First-principles data

Calculations on wurtzite copper monoiodide with HSE06 yield a magnetic moment of 0.00 μB/atom.
With r2SCAN+D4, we obtain for As2SeS2 (Pna21) a magnetic moment of 0.00 μB/atom.
Calculations on YAsBr6 (R3) with HSE06+D3 yield a magnetic moment of 0.00 μB/atom.
Calculations on LaAg2GaS4 (I222) with HSE06 yield a magnetic moment of 0.00 μB/atom.
Calculations on SrMg2 (Fd-3m) with r²SCAN yield a magnetic moment of 0.00 μB/atom.
Calculations on LuOs3B2 (P6/mmm) with GGA-PBE yield a magnetic moment of 0.00 μB/atom.
Calculations on La2NiH6 (Fm-3m) with r²SCAN yield a magnetic moment of 0.00 μB/atom.
With r2SCAN+rVV10, we obtain for LiCdPS4 (I-4) a magnetic moment of 0.00 μB/atom.
Calculations on Sb4O5Br2 (P2_1/c) with r²SCAN yield a magnetic moment of 0.00 μB/atom.
Calculations on Li2GaGe (Fm-3m) with GGA-PBE yield a magnetic moment of 0.00 μB/atom.
Calculations on LiAgTe2 (Pnma) with r2SCAN+rVV10 yield a magnetic moment of 0.00 μB/atom.
Calculations on RuOsGe3 (Pbcn) with r2SCAN+rVV10 yield a magnetic moment of 0.00 μB/atom.